Relaxed structures from a DFT study of Se on Si's site next to Sn on Si's site in Si (Fd-3m)

They can include metastable forms and reference structures, such as a clean host or a free molecule. Learned potentials proposed many of the starting structures, and made any amorphous part.

A periodic cell (SeSi254Sn, charge +2), relaxed in HSE06:
256
Lattice="-10.8781 10.8781 10.8781 10.8781 -10.8781 10.8781 10.8781 10.8781 -10.8781" pbc="T T T"
Si 9.518 9.518 -9.516
Si 8.158 10.877 -8.159
Si 9.515 6.798 -6.799
Si 12.237 9.517 -6.802
Si 6.803 14.947 -6.796
Si 8.146 8.157 -5.452
Si 13.595 8.155 -5.446
Si 5.44 10.877 -5.437
Si 10.876 10.876 -5.445
Si 8.162 13.591 -5.436
Si 5.449 16.281 -5.404
Si 4.09 4.097 -4.062
Si 9.52 4.08 -4.079
Si 6.798 6.802 -4.079
Si 12.235 6.795 -4.089
Si 4.08 9.52 -4.079
Si 9.5 9.52 -4.101
Si 6.8 12.237 -4.076
Si 4.077 14.936 -4.061
Si 10.843 8.149 -2.756
Si 5.436 2.719 -2.712
Si 16.314 2.719 -2.718
Si 2.714 5.447 -2.711
Si 8.152 5.434 -2.724
Si 13.589 5.412 -2.746
Si 5.436 8.158 -2.721
Si 2.72 10.877 -2.72
Si 8.157 10.872 -2.719
Si 5.44 13.584 -2.707
Si 2.725 16.317 -2.718
Si 9.515 1.359 -1.361
Si 20.394 1.358 -1.354
Si 1.361 4.082 -1.354
Si 6.798 4.079 -1.357
Si 12.235 4.069 -1.364
Si 4.081 6.802 -1.357
Si 9.51 6.794 -1.365
Si 14.961 6.761 -1.398
Si 1.362 9.518 -1.361
Si 6.793 9.519 -1.361
Si 12.199 9.52 -1.421
Si 4.076 12.232 -1.354
Si 1.36 14.961 -1.361
Si 6.795 14.958 -1.359
Si 4.078 17.676 -1.355
Si 4.081 1.362 -1.349
Si 1.357 20.395 -1.349
Si 13.446 8.033 -0.126
Si -0.002 0.001 0.005
Si 5.437 -0.004 0.004
Si 16.317 0.001 0
Si 2.718 2.721 0.005
Si 8.146 2.706 -0.001
Si 13.595 2.712 -0.003
Si 0 5.44 0.003
Si 5.436 5.437 0
Si 10.843 5.403 -0.01
Si 16.313 5.431 0.004
Si 8.147 8.15 -0.009
Si 2.718 8.158 0
Si 10.857 10.846 -0.015
Si 0.007 10.881 -0.003
Si 5.434 10.874 0.002
Si 2.72 13.599 -0.001
Si 8.15 13.597 0.002
Si 0.013 16.33 -0.001
Si 4.08 -1.361 1.362
Si 9.518 -1.358 1.359
Si 14.958 -1.357 1.358
Si 1.365 1.355 1.361
Si 6.793 1.354 1.363
Si 12.237 1.357 1.358
Si 17.678 1.357 1.359
Si -1.345 4.064 1.358
Si 4.079 4.08 1.362
Si 9.5 4.058 1.361
Si 14.96 4.064 1.357
Si 12.199 6.738 1.361
Si 1.362 6.797 1.359
Si 6.793 6.797 1.361
Si -1.345 9.516 1.357
Si 4.076 9.517 1.358
Si 9.489 9.518 1.36
Si 1.363 12.239 1.359
Si 6.788 12.24 1.358
Si -1.338 14.976 1.361
Si 4.077 14.958 1.359
Si 1.365 17.682 1.363
Si 5.439 -2.72 2.721
Si 10.876 -2.714 2.721
Si 16.316 -2.715 2.716
Si 2.722 -0.003 2.72
Si 8.158 -0.001 2.719
Si 13.6 0 2.717
Si 0.008 2.711 2.721
Si 5.44 2.721 2.718
Si 10.876 2.713 2.717
Si 16.32 2.712 2.722
Si -2.693 5.412 2.728
Si 2.72 5.439 2.719
Si 8.157 5.439 2.714
Si 13.6 5.417 2.718
Si 10.857 8.143 2.687
Si 0.007 8.155 2.722
Si 5.434 8.16 2.716
Si -2.698 10.876 2.717
Si 2.719 10.875 2.717
Si 8.139 10.88 2.721
Si 0.006 13.599 2.717
Si 5.434 13.599 2.721
Si 2.72 16.317 2.719
Si -0.002 19.035 2.718
Si 9.516 -4.074 4.078
Si 14.959 -4.069 4.082
Si 6.8 -1.36 4.077
Si 12.243 -1.358 4.074
Si 17.671 -1.357 4.074
Si -1.359 1.358 4.077
Si 4.08 1.361 4.076
Si 9.519 1.357 4.078
Si 14.958 1.357 4.08
Si 1.361 4.078 4.077
Si 6.799 4.082 4.079
Si 12.236 4.069 4.081
Si 14.956 6.738 4.118
Si -1.35 6.795 4.082
Si 4.076 6.804 4.074
Si 9.513 6.795 4.091
Si -4.019 9.519 4.118
Si 1.363 9.517 4.08
Si 6.788 9.517 4.082
Si -1.35 12.24 4.082
Si 4.077 12.233 4.074
Si 9.491 12.24 4.081
Si -4.076 14.963 4.092
Si 1.362 14.957 4.078
Si 6.793 14.96 4.078
Si 12.131 9.441 4.186
Si 5.436 -5.438 5.439
Si 10.869 -5.427 5.448
Si 16.315 -5.431 5.439
Si 8.157 -2.717 5.439
Si 13.596 -2.714 5.441
Si 5.442 0.003 5.432
Si 10.886 0.001 5.431
Si 2.722 2.721 5.433
Si 8.163 2.723 5.432
Si 13.6 2.713 5.441
Si 0.006 5.435 5.442
Si 10.88 5.434 5.437
Si 5.44 5.452 5.426
Si 2.72 8.157 5.441
Si 8.15 8.161 5.439
Si 0.006 10.876 5.441
Si 5.434 10.879 5.441
Si -2.715 13.595 5.437
Si 2.718 13.589 5.431
Si 8.147 13.607 5.448
Si -0.003 16.313 5.433
Si -2.684 8.148 5.473
Si -5.424 10.845 5.46
Si 10.839 10.91 5.478
Si 9.515 -6.796 6.802
Si 6.799 -4.08 6.797
Si 12.239 -4.074 6.801
Si 4.082 -1.362 6.784
Si 9.533 -1.362 6.784
Si 1.357 1.362 6.789
Si 6.803 1.362 6.789
Si 12.239 1.357 6.798
Si -1.36 4.08 6.797
Si 4.077 4.098 6.777
Si 9.518 4.078 6.799
Si -4.074 6.793 6.807
Si 1.36 6.798 6.802
Si 6.795 6.799 6.799
Si 12.226 6.795 6.804
Si -6.799 9.518 6.828
Si -1.338 9.52 6.817
Si 4.077 9.518 6.799
Si 9.5 9.507 6.817
Si -4.076 12.25 6.804
Si 1.362 12.236 6.798
Si 6.793 12.236 6.801
Si 4.081 14.942 6.784
Si 2.722 -0.002 8.137
Si 8.185 0.008 8.132
Si 5.449 2.754 8.122
Si 10.869 -8.15 8.171
Si 8.155 -5.436 8.162
Si 5.435 -2.715 8.151
Si 10.878 -2.717 8.16
Si 0.002 2.717 8.153
Si 10.885 2.723 8.155
Si -2.715 5.434 8.165
Si 2.725 5.44 8.159
Si 8.163 5.446 8.154
Si -5.43 8.149 8.17
Si 0.013 8.157 8.171
Si 5.439 8.162 8.157
Si 10.878 8.161 8.167
Si -8.16 10.88 8.178
Si -2.72 10.872 8.16
Si 2.72 10.878 8.159
Si 8.15 10.883 8.167
Si -0.003 13.591 8.155
Si 6.799 -6.8 9.518
Si 9.52 -4.08 9.518
Si 6.836 -1.364 9.481
Si -1.366 1.372 9.515
Si 4.078 1.399 9.457
Si 9.528 1.362 9.514
Si 1.347 4.084 9.515
Si 6.804 4.087 9.513
Si -1.36 6.802 9.519
Si 4.078 6.804 9.517
Si 9.518 6.799 9.522
Si -4.078 9.519 9.524
Si 1.365 9.521 9.524
Si 6.795 9.516 9.522
Si 4.08 12.235 9.517
Si 5.564 0.152 10.753
Si 8.157 -8.159 10.881
Si 8.166 -2.716 10.882
Si 2.752 2.74 10.863
Si 8.195 2.754 10.868
Si -5.439 5.438 10.881
Si 0 5.447 10.881
Si 5.448 5.451 10.869
Si -8.155 8.16 10.883
Si -2.718 8.158 10.881
Si 2.723 8.163 10.88
Si 8.16 8.162 10.878
Si -0.002 10.877 10.877
Sn 4.206 -1.487 12.111
Si 6.837 -4.118 12.234
Si 6.86 1.398 12.239
Si 1.254 1.465 12.162
Si -1.378 4.097 12.227
Si 4.079 4.109 12.238
Si -4.083 6.802 12.236
Si 1.357 6.809 12.236
Si 6.8 6.804 12.239
Si 5.454 2.74 13.565
Si -0.038 2.758 13.63
Si -2.728 5.447 13.603
Si 8.158 5.44 13.592
Si 2.718 5.458 13.599
Si 5.564 -2.845 13.749
Se 2.628 0.091 13.689
Si 1.358 4.106 14.959
Si -6.799 6.797 14.955
Si 4.155 1.465 15.062
Si 2.752 -2.735 16.338
Si 2.687 2.757 16.355
Si 1.358 1.361 17.704

A periodic cell (SeSi254Sn, charge +1, net moment 1 μB), relaxed in HSE06:
256
Lattice="-10.8781 10.8781 10.8781 10.8781 -10.8781 10.8781 10.8781 10.8781 -10.8781" pbc="T T T"
Si 9.492 12.26 -6.822
Se 12.132 9.413 -6.694
Si 8.145 8.158 -5.438
Si 8.147 13.606 -5.434
Si 13.709 8.037 -5.318
Si 10.757 10.99 -5.319
Si 4.077 4.078 -4.079
Si 9.513 4.073 -4.075
Si 6.792 6.794 -4.075
Si 6.794 12.235 -4.08
Si 12.22 6.765 -4.046
Si 9.484 9.501 -4.046
Si 5.437 2.718 -2.718
Si 10.877 2.717 -2.717
Si 8.156 5.437 -2.718
Si 13.603 5.422 -2.703
Si 5.435 8.159 -2.717
Si 10.877 8.158 -2.706
Si 2.719 10.877 -2.72
Si 8.141 10.884 -2.703
Si 5.437 13.595 -2.721
Si 9.517 1.358 -1.359
Si 14.954 1.36 -1.361
Si 6.795 4.076 -1.357
Si 17.67 4.084 -1.365
Si 4.077 6.798 -1.359
Si 9.513 6.794 -1.354
Si 14.954 6.8 -1.356
Si 1.36 9.519 -1.36
Si 4.079 12.235 -1.361
Si 9.519 12.235 -1.356
Si 6.803 14.951 -1.365
Si 4.087 17.643 -1.395
Si 12.234 4.069 -1.35
Si 6.788 9.515 -1.35
Si 2.718 18.994 -0.055
Si 10.879 0.001 -0.001
Si 8.156 2.718 0.001
Si 13.597 2.715 0.005
Si 19.028 2.724 -0.005
Si 2.716 2.751 -0.032
Si 5.437 5.437 0.001
Si 10.877 5.437 0.003
Si 2.719 8.16 -0.001
Si 8.156 8.159 0.003
Si 0.006 10.876 0.006
Si 5.434 10.878 0.005
Si 2.719 13.593 -0.002
Si 5.443 16.309 -0.005
Si 1.212 1.476 1.244
Si 20.37 -1.336 1.338
Si 1.382 17.651 1.338
Si 14.955 -1.356 1.362
Si 6.8 1.354 1.365
Si 12.236 1.358 1.361
Si 17.666 1.367 1.353
Si 4.073 4.081 1.365
Si 9.517 4.078 1.361
Si 14.954 4.081 1.359
Si 1.357 6.804 1.357
Si 6.797 6.798 1.361
Si 12.236 6.798 1.362
Si -1.359 9.52 1.362
Si 4.077 9.517 1.361
Si 9.517 9.517 1.362
Si 1.363 12.236 1.362
Si 6.8 12.235 1.359
Si 4.086 14.947 1.353
Si -1.36 14.953 1.362
Sn 2.823 0.104 2.615
Si -0.121 18.916 2.608
Si 10.88 -2.719 2.72
Si 16.311 -2.721 2.719
Si 8.169 0.001 2.718
Si 13.595 0 2.719
Si 19.016 0.003 2.716
Si 10.879 2.721 2.719
Si 16.312 2.722 2.719
Si -0.043 2.774 2.72
Si 5.47 2.751 2.722
Si 13.596 5.44 2.72
Si 2.72 5.45 2.718
Si 8.172 5.453 2.718
Si 0 8.161 2.72
Si 5.439 8.16 2.719
Si 10.882 8.163 2.72
Si -2.72 10.878 2.72
Si 2.719 10.876 2.719
Si 8.158 10.877 2.72
Si -0.002 13.592 2.719
Si 5.441 13.593 2.719
Si 2.722 16.297 2.716
Si 14.954 -4.08 4.081
Si 6.813 -1.358 4.078
Si 12.237 -1.358 4.077
Si 17.666 -1.36 4.08
Si 9.523 1.362 4.082
Si 14.955 1.357 4.075
Si 1.361 4.094 4.078
Si 6.823 4.104 4.086
Si 12.238 4.079 4.078
Si 17.669 4.086 4.075
Si -1.362 6.803 4.077
Si 4.081 6.804 4.082
Si 9.526 6.807 4.08
Si -4.08 9.519 4.079
Si 1.361 9.518 4.077
Si 6.798 9.519 4.078
Si -1.361 12.236 4.081
Si 4.076 12.236 4.075
Si 1.359 14.947 4.08
Si 6.804 14.95 4.075
Si -1.394 17.644 4.097
Si 4.1 17.651 4.056
Si 4.194 1.476 4.226
Si 10.879 -5.438 5.437
Si 8.165 -2.722 5.441
Si 13.596 -2.715 5.435
Si 10.88 0 5.439
Si 16.311 0 5.44
Si 8.167 2.724 5.442
Si 13.595 2.713 5.432
Si -0.003 5.446 5.441
Si 5.443 5.448 5.442
Si 10.879 5.44 5.437
Si 16.313 5.441 5.437
Si -2.719 8.16 5.437
Si 2.718 8.161 5.439
Si 8.159 8.16 5.437
Si -5.439 10.879 5.438
Si 0.004 10.877 5.435
Si 5.432 10.876 5.432
Si -2.722 13.595 5.439
Si 2.719 13.592 5.44
Si 8.16 13.594 5.437
Si -0.002 16.304 5.44
Si 5.446 16.306 5.444
Si 5.493 -0.001 5.481
Si 2.718 2.774 5.481
Si 6.799 -4.077 6.797
Si 12.236 -4.071 6.791
Si 9.522 -1.358 6.8
Si 14.954 -1.361 6.799
Si 4.1 -1.337 6.825
Si 1.382 1.381 6.824
Si 6.833 1.368 6.832
Si 12.239 1.358 6.797
Si -1.358 4.08 6.797
Si 4.087 4.114 6.832
Si 9.524 4.083 6.802
Si 14.958 4.067 6.786
Si -4.076 6.796 6.793
Si 1.361 6.803 6.8
Si 6.802 6.805 6.802
Si 12.239 6.797 6.795
Si -1.352 9.517 6.791
Si 4.077 9.52 6.797
Si 9.516 9.52 6.795
Si -4.081 12.236 6.8
Si 1.357 12.236 6.799
Si 6.786 12.239 6.786
Si 4.076 14.953 6.798
Si 13.598 -5.425 8.144
Si 13.596 5.419 8.137
Si -5.436 8.155 8.15
Si -2.706 10.879 8.144
Si 8.138 10.877 8.137
Si 8.158 -5.438 8.157
Si 5.446 -2.725 8.169
Si 10.879 -2.718 8.157
Si 2.722 0.003 8.178
Si 8.179 -0.002 8.178
Si -0.006 2.727 8.169
Si 5.443 2.724 8.167
Si 10.879 2.716 8.157
Si -2.719 5.439 8.157
Si 8.159 5.44 8.159
Si 2.717 5.46 8.179
Si 0.001 8.16 8.157
Si 5.434 8.16 8.157
Si 10.875 8.156 8.152
Si 2.718 10.878 8.158
Si 5.436 13.596 8.157
Si 12.23 -6.774 9.494
Si 9.515 -4.073 9.515
Si 1.359 -1.36 9.529
Si 6.804 -1.356 9.526
Si 4.086 1.367 9.528
Si 9.531 1.361 9.53
Si 1.363 4.085 9.526
Si 6.803 4.084 9.525
Si 12.241 4.072 9.512
Si -1.354 6.796 9.515
Si 4.08 6.812 9.53
Si 9.52 6.801 9.518
Si -4.055 9.511 9.494
Si 1.36 9.519 9.518
Si 6.79 9.522 9.512
Si -6.805 12.232 9.516
Si 9.484 12.246 9.484
Si -5.408 10.875 10.846
Si 10.835 10.878 10.823
Si 5.436 -5.437 10.879
Si 10.874 -5.43 10.874
Si 2.719 -2.721 10.884
Si 8.16 -2.718 10.882
Si -0.002 0 10.884
Si 5.441 0 10.883
Si -2.719 2.717 10.88
Si 2.719 2.722 10.883
Si 8.16 2.718 10.88
Si 0.001 5.441 10.882
Si 5.437 5.441 10.88
Si 10.872 5.428 10.87
Si -2.711 8.155 10.874
Si 2.717 8.165 10.884
Si 8.147 8.153 10.87
Si 5.434 10.878 10.876
Si -6.684 9.371 12.122
Si 9.484 -6.764 12.229
Si 6.786 -4.066 12.237
Si 4.076 -1.356 12.24
Si 1.363 1.357 12.24
Si 6.8 1.36 12.241
Si -1.347 4.067 12.237
Si 4.079 4.081 12.241
Si -4.045 6.765 12.229
Si 1.361 6.8 12.24
Si 6.794 6.8 12.24
Si -1.355 9.516 12.235
Si 8.138 -5.418 13.599
Si 5.432 -2.713 13.599
Si 2.719 0 13.599
Si 0.006 2.713 13.599
Si 5.434 2.715 13.597
Si -2.699 5.419 13.599
Si 2.719 5.439 13.598
Si 8.141 5.422 13.592
Si -5.385 8.116 13.598
Si 4.076 -4.078 14.956
Si 1.361 -1.358 14.957
Si -1.359 1.358 14.956
Si 4.077 1.358 14.958
Si 1.36 4.079 14.957
Si 6.788 4.069 14.961
Si -1.356 6.797 14.955
Si 2.718 -2.719 16.315
Si 0 -0.001 16.315
Si 2.719 2.72 16.316
Si 5.435 5.437 16.317
Si 4.081 -1.362 17.672
Si 1.357 1.362 17.672
Si -1.363 4.083 17.671
Si 2.72 0.001 19.026
Si -0.004 2.724 19.028
Si 1.361 -1.358 20.381

A periodic cell (SeSi254Sn), relaxed in HSE06:
256
Lattice="-10.8781 10.8781 10.8781 10.8781 -10.8781 10.8781 10.8781 10.8781 -10.8781" pbc="T T T"
Si 9.49 12.261 -6.815
Se 12.125 9.405 -6.686
Si 5.436 5.437 -5.437
Si 10.875 5.436 -5.437
Si 8.155 8.156 -5.437
Si 8.145 13.606 -5.439
Si 4.077 4.078 -4.078
Si 9.515 4.076 -4.077
Si 6.795 6.796 -4.077
Si 4.078 9.516 -4.079
Si 6.798 12.234 -4.081
Si 12.228 6.768 -4.049
Si 9.487 9.51 -4.049
Si 5.435 2.716 -2.715
Si 10.876 2.718 -2.717
Si 8.157 5.438 -2.719
Si 13.598 5.424 -2.705
Si 5.436 8.157 -2.717
Si 10.875 8.156 -2.716
Si 2.72 10.876 -2.721
Si 8.143 10.879 -2.705
Si 5.439 13.593 -2.723
Si 9.516 1.359 -1.359
Si 14.954 1.361 -1.362
Si 6.795 4.076 -1.357
Si 17.669 4.084 -1.365
Si 4.077 6.797 -1.358
Si 9.515 6.796 -1.357
Si 14.953 6.801 -1.36
Si 1.36 9.518 -1.36
Si 4.079 12.235 -1.362
Si 9.519 12.234 -1.359
Si 6.803 14.95 -1.365
Si 4.085 17.644 -1.392
Si 12.235 4.068 -1.348
Si 6.787 9.516 -1.349
Si 10.877 0 0
Si 16.311 0.001 -0.003
Si 2.71 2.746 -0.027
Si 8.153 2.716 0.004
Si 13.595 2.713 0.006
Si 19.027 2.724 -0.004
Si 5.435 5.434 0.004
Si 10.876 5.437 0.002
Si 2.719 8.158 0
Si 8.155 8.157 0.002
Si 0.007 10.877 0.007
Si 5.432 10.877 0.006
Si 2.72 13.592 -0.003
Si 5.443 16.308 -0.004
Si 2.719 18.991 -0.049
Si 1.215 1.469 1.25
Si 1.375 17.65 1.337
Si 14.956 -1.356 1.363
Si 6.795 1.352 1.367
Si 12.236 1.356 1.363
Si 17.667 1.365 1.354
Si 4.071 4.076 1.367
Si 9.516 4.078 1.361
Si 14.954 4.081 1.359
Si 1.356 6.802 1.358
Si 6.797 6.797 1.361
Si 12.235 6.799 1.36
Si -1.357 9.52 1.364
Si 4.075 9.517 1.363
Si 9.518 9.516 1.36
Si 1.363 12.238 1.363
Si 6.8 12.235 1.359
Si 4.084 14.948 1.354
Si -1.359 14.957 1.363
Sn 2.814 0.095 2.624
Si -0.133 18.904 2.587
Si 10.879 -2.719 2.722
Si 16.314 -2.719 2.721
Si 8.165 -0.001 2.72
Si 13.595 -0.001 2.72
Si 19.024 0.006 2.713
Si 5.465 2.746 2.728
Si 10.877 2.72 2.719
Si 16.311 2.723 2.718
Si -0.047 2.768 2.719
Si 2.718 5.446 2.72
Si 13.595 5.44 2.718
Si 8.171 5.452 2.72
Si 0 8.16 2.722
Si 5.439 8.158 2.719
Si 10.881 8.162 2.72
Si -2.719 10.879 2.721
Si 2.718 10.876 2.72
Si 8.159 10.876 2.718
Si 0 13.596 2.721
Si 5.442 13.593 2.718
Si 2.725 16.305 2.713
Si 14.956 -4.079 4.082
Si 6.806 -1.359 4.079
Si 12.237 -1.359 4.078
Si 17.674 -1.36 4.079
Si 9.52 1.361 4.082
Si 14.956 1.356 4.075
Si 1.36 4.088 4.079
Si 6.821 4.102 4.086
Si 12.237 4.079 4.078
Si 17.664 4.089 4.077
Si -1.362 6.801 4.078
Si 4.08 6.802 4.082
Si 9.526 6.807 4.081
Si -4.08 9.519 4.079
Si 1.36 9.518 4.078
Si 6.798 9.518 4.078
Si -1.36 12.238 4.082
Si 4.075 12.238 4.075
Si 6.808 14.945 4.077
Si 1.359 14.955 4.079
Si -1.391 17.647 4.088
Si 4.102 17.649 4.063
Si 4.188 1.469 4.223
Si 10.878 -5.438 5.437
Si 8.161 -2.722 5.441
Si 13.597 -2.716 5.435
Si 10.879 -0.002 5.438
Si 16.314 -0.001 5.439
Si 8.166 2.724 5.444
Si 13.596 2.712 5.432
Si -0.003 5.442 5.441
Si 5.442 5.447 5.444
Si 10.879 5.44 5.438
Si 16.309 5.443 5.436
Si -2.719 8.159 5.437
Si 2.717 8.16 5.438
Si 8.159 8.16 5.438
Si -5.44 10.878 5.439
Si 0.003 10.878 5.435
Si 5.431 10.877 5.432
Si -2.723 13.596 5.441
Si 2.718 13.596 5.439
Si 8.162 13.59 5.436
Si 5.446 16.305 5.439
Si 5.487 0 5.485
Si 2.719 2.768 5.485
Si 2.852 -2.854 5.573
Si -0.134 0.133 5.572
Si 9.514 -6.796 6.793
Si 6.793 -4.077 6.796
Si 12.236 -4.071 6.791
Si 9.519 -1.358 6.8
Si 4.102 -1.344 6.826
Si 1.375 1.383 6.826
Si 6.831 1.366 6.832
Si 12.239 1.355 6.795
Si -1.358 4.074 6.796
Si 4.085 4.112 6.832
Si 9.523 4.083 6.802
Si 14.958 4.067 6.786
Si -4.077 6.795 6.793
Si 1.361 6.801 6.8
Si 6.801 6.804 6.802
Si 12.239 6.798 6.797
Si -6.798 9.515 6.796
Si -1.353 9.517 6.791
Si 4.074 9.52 6.795
Si 9.517 9.52 6.797
Si -4.081 12.237 6.801
Si 1.357 12.238 6.799
Si 6.786 12.239 6.786
Si 4.075 14.957 6.797
Si 13.596 -5.426 8.145
Si 13.596 5.417 8.139
Si -2.707 10.877 8.145
Si 8.136 10.877 8.138
Si 8.155 -5.436 8.155
Si 5.446 -2.72 8.171
Si 10.878 -2.718 8.157
Si 2.725 0.006 8.171
Si 8.178 -0.001 8.18
Si -0.001 2.727 8.171
Si 5.443 2.724 8.167
Si 10.88 2.712 8.154
Si -2.717 5.436 8.155
Si 8.161 5.442 8.162
Si 2.718 5.459 8.18
Si -5.436 8.154 8.151
Si 0.001 8.159 8.157
Si 5.431 8.161 8.154
Si 10.875 8.157 8.156
Si 2.717 10.879 8.157
Si 5.434 13.598 8.155
Si 12.231 -6.776 9.495
Si 9.514 -4.074 9.515
Si 1.359 -1.36 9.52
Si 6.807 -1.358 9.531
Si 4.084 1.365 9.528
Si 9.53 1.361 9.531
Si 1.361 4.088 9.53
Si 6.803 4.084 9.526
Si 12.239 4.067 9.509
Si -1.355 6.795 9.515
Si 4.08 6.811 9.531
Si 9.52 6.801 9.523
Si -4.057 9.512 9.495
Si 1.359 9.519 9.519
Si 6.786 9.521 9.509
Si -6.807 12.23 9.521
Si 9.485 12.244 9.486
Si 10.832 10.878 10.83
Si 5.434 -5.436 10.878
Si 10.872 -5.431 10.874
Si 2.718 -2.719 10.88
Si 8.162 -2.717 10.885
Si 0 -0.001 10.88
Si 5.441 0.001 10.883
Si -2.717 2.715 10.878
Si 2.72 2.723 10.883
Si 8.161 2.72 10.883
Si 0.002 5.443 10.885
Si 5.439 5.443 10.882
Si 10.877 5.427 10.87
Si -2.713 8.154 10.874
Si 2.718 8.166 10.885
Si 8.145 8.159 10.87
Si -5.413 10.869 10.851
Si -6.69 9.375 12.128
Si 9.485 -6.766 12.231
Si 6.786 -4.067 12.237
Si 4.075 -1.356 12.238
Si 1.363 1.356 12.238
Si 6.8 1.36 12.241
Si -1.348 4.067 12.237
Si 4.079 4.081 12.241
Si -4.047 6.766 12.231
Si 1.36 6.802 12.242
Si 6.798 6.801 12.242
Si -1.358 9.515 12.236
Si 9.49 9.535 12.215
Si 8.136 -5.419 13.599
Si 5.431 -2.712 13.598
Si 2.718 -0.001 13.599
Si 0.007 2.712 13.598
Si 5.432 2.713 13.599
Si -2.7 5.417 13.599
Si 2.72 5.44 13.599
Si 8.143 5.424 13.596
Si -5.391 8.113 13.597
Si 4.074 -4.076 14.956
Si 1.36 -1.359 14.958
Si -1.357 1.355 14.956
Si 4.075 1.356 14.959
Si 1.36 4.079 14.957
Si 6.787 4.068 14.96
Si -1.359 6.798 14.956
Si 2.717 -2.719 16.316
Si 0 -0.002 16.316
Si 2.719 2.72 16.317
Si 1.356 1.361 17.674
Si 2.718 -0.001 19.03
Si -0.006 2.724 19.029
Si 1.36 -1.359 20.388
